an In vacancy near the interface of pseudomorphic In0.5Ga0.5As on InP(001), 5.1 Å into the In0.5Ga0.5As from interface 1, at a site bonded to 4 As by HSE (remark: one site in one model; the defect moves or rebonds away from this site; not converged with the cell's size; this method missed its lab check) → thermodynamic charge-state transition energy (+3/+1) from the valence band top of In0.5Ga0.5As 0.02 eV, conduction band minimum of In0.5Ga0.5As minus the (+3/+1) charge transition level 0.49 eV, thermodynamic charge-state transition energy (+3/+1) from the valence band top of InP 0.48 eV, conduction band minimum of InP minus the (+3/+1) charge transition level 0.84 eV, thermodynamic charge-state transition energy (+1/-2) from the valence band top of In0.5Ga0.5As 0.49 eV, conduction band minimum of In0.5Ga0.5As minus the (+1/-2) charge transition level 0.03 eV
S on As's site with added H near the interface of Al2O3 on As-terminated In0.5Ga0.5As(001), 4.0 Å below the upper Al2O3/As-terminated In0.5Ga0.5As(001) interface (interface 1), in the In0.5Ga0.5As by HSE (remark: one site in one model; one charge is only metastable; its depth differs with its charge; this method missed its lab check) → thermodynamic charge-state transition energy (+2/+1) from the valence band top of In0.5Ga0.5As 0.70 eV